| Crystal | Space group | Functional | Bulk modulus [GPa] |
|---|---|---|---|
| hexagonal Y<sub>3</sub>CoAl<sub>3</sub>Si<sub>2</sub> | P-62m, No. 189 | HSE06 | 102 |
| monoclinic ordered Mg<sub>0.6</sub>Hg<sub>0.4</sub>O | C2/m, No. 12 | PBEsol | 134 |